Q: What does DFT (PBEsol) give for TiV2RuO6 (titanium vanadium ruthenium oxide) (#146) ((0001) in-plane biaxial strain of +1%)?
A: The ε⊥ (normal to the (0001) plane) is -1.229 %.

Q: What does optB86b-vdW give for ordered Hf0.875Zr0.125C (#12) (under 5 GPa pressure)?
A: The density of states within about 0.4 eV of the Fermi energy is 0.142 states/eV per atom.

Task: estimate the SevenNet-0 (machine-learned potential) result for intermetallic AuZr2 (#139) (remark: without LO-TO splitting).
Answer: highest phonon wavenumber at q = 0 (without LO–TO splitting) 191 cm-1

Task: estimate the DFT (PBE) result for HfTi2NbN4 (hafnium titanium niobium nitride) (#25).
Answer: distance from Nb to its farthest first-shell neighbor 2.275 angstrom